DFT results

With r2SCAN, we obtain for BaTe₂O₆ (Cmcm, no. 63) a magnetic moment of 0.00 μ_B/atom.
Calculations on BaNa₂GeO₄ (I4̄2m, no. 121) with HSE06 yield a magnetic moment of 0.00 μ_B/atom.
With r2SCAN, we obtain for Al₄Fe₃ (I4/mmm, no. 139) (remark: the magnetic order is undecided) a magnetic moment of 0.59 μ_B/atom.
Calculations on Co₂FeSc (Fm3̄m, no. 225) with r2SCAN yield a magnetic moment of 1.26 μ_B/atom.
Calculations on TiLi₂O₂F (P3̄m1, no. 164) with r2SCAN yield a magnetic moment of 0.00 μ_B/atom.
Calculations on CsCu5S3 (Pmma) with r2SCAN yield a magnetic moment of 0.00 μ_B/atom.
Calculations on Ga₈Rh₃Er₃ (Immm, no. 71) with r2SCAN (remark: 4f moments left out) yield a magnetic moment of 0.00 μ_B/atom.
With r2SCAN, we obtain for Ti3Pd7 (P4/mmm) a magnetic moment of 0.00 μ_B/atom.
With r2SCAN+rVV10, we obtain for YPd5Sn (P4/mmm) a magnetic moment of 0.00 μ_B/atom.
Calculations on Tl₂MgC₂O₆ (R3̄m, no. 166) with r2SCAN+rVV10 yield a magnetic moment of 0.00 μ_B/atom.
With r2SCAN, we obtain for Ni₇AsP₂ (I4/mmm, no. 139) (remark: the magnetic order is undecided) a magnetic moment of 0.00 μ_B/atom.
With r2SCAN, we obtain for Zn₂NiSr₃ (Pnma, no. 62) a magnetic moment of 0.00 μ_B/atom.
With r2SCAN, we obtain for Hf3NiO (Cmcm) a magnetic moment of 0.00 μ_B/atom.
Calculations on Mn₃SiO₄F₂ (Pnma, no. 62) with r2SCAN+U yield a magnetic moment of 0.00 μ_B/atom.
Calculations on ScTi3N (Pmn21) with r2SCAN yield a magnetic moment of 0.00 μ_B/atom.
With revTPSS, we obtain for V₄C₃ (Cmmm, no. 65) a magnetic moment of 0.00 μ_B/atom.
With HSE06, we obtain for Pt₂RbS₃ (R3̄m, no. 166) a magnetic moment of 0.00 μ_B/atom.
With HSEsol, we obtain for Al₈Ga₇CuSb₁₆ (P1, no. 1) a magnetic moment of 0.00 μ_B/atom.
With r2SCAN, we obtain for Al₂CuY (R3̄m, no. 166) a magnetic moment of 0.00 μ_B/atom.
Calculations on MgAg₂SiTe₄ (I4̄, no. 82) with r2SCANh yield a magnetic moment of 0.00 μ_B/atom.
With r2SCAN, we obtain for Cu₂B₂TeS₃ (C2, no. 5) a magnetic moment of 0.00 μ_B/atom.
With r2SCAN, we obtain for Ga₂Al₄O₁₀ (Pnnm, no. 58) a magnetic moment of 0.00 μ_B/atom.
With r2SCAN, we obtain for Be₇OsGe₈As₁₆ (P1, no. 1) a magnetic moment of 0.00 μ_B/atom.
With r2SCAN+rVV10, we obtain for Ni₃Mg (Pm3̄m, no. 221) a magnetic moment of 0.35 μ_B/atom.